Simulation summary

Calculations on a two-dimensional structure of trigonal CuI [P3m1, No. 156] (layer count 1) with PBE+D3(BJ) yield a mean distance to the closest neighbouring atom of 2.592 Å, a geometric thickness (center to center of the outermost atoms) of 3.857 Å and a length of lattice vector a of 4.081 Å. With GGA-PBEsol, we obtain for tetragonal K4I2BrCl [I4/mmm, No. 139] a compression modulus of 17 GPa.